PET-OMat-S (machine-learned potential) run on Pb₂GeSn (P3m1), (0001) in-plane biaxial strain of -2.4% (remark: without LO-TO splitting) finished: maximum zone-center phonon frequency (no LO-TO splitting) = 171 cm^-1
r2SCAN meta-GGA run on Ga₃InP₂Sb₂ (Pm) finished: a-axis length = 6.808 Å, length of lattice vector b = 4.134 Å, c lattice constant = 7.287 Å, mass density = 5.097 g/cc, average nearest-neighbor distance = 2.480 Å, conventional unit cell angle β = 90.34 °
r2SCAN meta-GGA run on AlGa₄P₄As (I-4m2) (remark: without LO-TO splitting) finished: maximum zone-center phonon frequency (no LO-TO splitting) = 457 cm^-1
HSEsol run on beta-MoB (Cmcm), +2.4% biaxial strain in the (100) plane finished: electronic density of states near the Fermi level (within about 0.2 eV) = 0.351 states/eV per atom, ⟨vF⟩ = 7.290 10⁵ m/s, strain energy per atom = 24.26 meV atom⁻¹, average in-plane normal stress (+ tensile, − compressive) = 15.61 GPa
r2SCAN meta-GGA run on Pd₂Co₂Sr₃BaN₂ (Fmmm) finished: a-axis length = 6.976 Å, length of lattice vector b = 10.80 Å, c lattice constant = 11.06 Å, mass density = 6.045 g/cc, average nearest-neighbor distance = 2.435 Å, shortest Ba–neighbor distance in the first coordination shell = 2.828 Å
HSE06 hybrid DFT run on Ag2Sn3 (P-3m1), on the lattice of Ag2In3 (remark: without LO-TO splitting) finished: maximum zone-center phonon frequency (no LO-TO splitting) = 145 cm^-1
DFT (PBEsol) run on Pt₂ScYSb₂ (P-4m2) finished: volume per atom = 22.1 Å3/atom
GFN1-xTB (tight binding) run on Al₂GaAs₃ (P3m1), (11-20) in-plane biaxial strain of +0.8% finished: volume per atom = 22.7 Å3/atom
r2SCAN meta-GGA run on CsRbPb2Br6 (Pmn21) finished: harmonic mean of the directional hole effective masses = 1.514 m0, highest phonon frequency at q = 0 for the cell used in the calculation = 149.7 cm^-1, ΔE_mix vs. Pnma CsPbBr₃ and Pnma RbPbBr₃ = 0.234 meV atom⁻¹
DFT (PBEsol) run on InRhTiMg (F-43m) finished: lowest zone-center optical phonon frequency (negative if imaginary) = 155.7 cm^-1, signed birefringence (nε − nω) = 0.000
MACE-MPA-0 (machine-learned potential) run on Y6AlGaC2 (Fm-3m) finished: ΔEf = -0.48 eV/atom
DFT-LDA run on CuYSeTe (R-3m), cell parameters taken from LaCuSeTe finished: theoretical bandgap energy = 0.72 eV